Simulation summary

Pt₇Ni₂ in P3̄1m, trigonal, (112̄0) in-plane biaxial strain of +2.4%
functional: HSE12s
remark: doubtful
volume: 15.1 Å³/atom

Ga₄NP₂Sb in P4̄m2, tetragonal
functional: DFT (r2SCAN)
energy of formation: -0.22 eV/atom

MgCd₃SeTe₃ in P3m1, trigonal, +1.5% uniaxial strain parallel to [112̄0]
functional: DFT (PBEsol)
lowest optical phonon at the zone centre (negative if imaginary): 23.73 cm⁻¹

Y4CSeS2 in P2/m
functional: DFT (r2SCAN)
density of states within about 0.2 eV of the Fermi level: 0.275 states/eV per atom